Computed values

LaSbF8 in Cccm | HSE06 hybrid DFT | theoretical band gap: 6.8 eV
LaIr2B2 in I4/mmm | r2SCAN meta-GGA | bulk modulus: 147 GPa
VMnBe4 in F-43m, spin-restricted | r2SCAN meta-GGA | G: 174 GPa | Young's modulus: 398 GPa
MoO(PO4) in P4/n | r²SCAN+rVV10 | G: 56 GPa | Young's modulus: 131 GPa